Simulation summary

| crystal | symmetry | system | method | remark | result |
|---|---|---|---|---|---|
| WRh5 | P-62m | neutral Rh-on-W antisite, 36-atom cell | rMS-RPBEl | - | electronic DOS in a window of about ±0.4 eV centered on the Fermi energy 1.085 states/eV per atom |
| CuInHf2O6 | R3, No. 146 | neutral point defect V_Cu, 70-atom simulation cell | rVV10 | - | total magnetization of the cell 1 μB; maximum site-projected spin moment 0.148 μB |
| Co5Ni3Ag2 | P3m1, No. 156 | - | r2SCAN | - | electronic DOS in a window of about ±0.4 eV centered on the Fermi energy 0.757 states/eV per atom; spin polarization near EF -64.50 %; maximum site-projected spin moment 1.915 μB |
| TaW6Al | P4/mmm, No. 123 | neutral point defect W_Ta, 32-atom simulation cell | TASK | - | electronic DOS in a window of about ±0.4 eV centered on the Fermi energy 0.614 states/eV per atom |
| Ba2MgS2I2 | I4/mmm, No. 139 | - | PET-MAD-S 1.6 (machine-learned potential) | - | V/N 32.1 Å^3/atom |
| Ag3Au | Pmmn, No. 59 | - | r2SCAN | - | electronic DOS in a window of about ±0.4 eV centered on the Fermi energy 0.263 states/eV per atom |
| cubic La2O3 | Ia-3, No. 206 | point defect Sr_La (site 1 of 2), 1/16 substitution | HSE06 | doubtful | total magnetization of the cell 0.000 μB; maximum site-projected spin moment 0.000 μB |
| D019 WCo3 | P6_3/mmc, No. 194 | point defect Bi_Co, 1/18 substitution | PBEsol+DMFT | - | maximum dynamically screened moment of a d shell in the paramagnetic state 0.283 μB; maximum equal-time d-shell moment 1.485 μB |
| Hf4SSe3Te4 | Pm | Sc substituting for Hf (site 3 of 4), 1 in 8 | HSE06+D3(BJ) | doubtful: it includes the strain energy of another functional's geometry | substitution energy -0.40 eV |
| WMoSeTe3 | Pmn21 | - | LDA | doubtful: it includes the strain energy of another functional's geometry | E_form -0.30 eV atom⁻¹ |
| Cs2LiRhCl6 | P-3m1, No. 164 | neutral point defect Li_Cl, 30-atom simulation cell | HSE06 | - | average outward breathing displacement of the defect's nearest neighbours -0.154 Å; maximum atomic displacement in the host lattice 0.721 Å |
| Sc5Zr3N8 | R-3m | - | r2SCAN | - | lattice constant a 6.418 Å; c-axis lattice parameter 15.71 Å |